Computed values

Crystal	Space group	Functional	net magnetic moment μ [μ_B/atom]
Gd3Ga5O12	P-3m1	r²SCAN	0.00
CuVN2	Pna21	r²SCAN	0.00